Simulation summary

According to r²SCAN, FeTlSe2 (Pna21) has a calculated density of 6.08 g cm⁻³, an energy above the lowest-energy combination of other phases of 59 meV per atom and a cohesive energy of the solid of 3.38 eV atom⁻¹.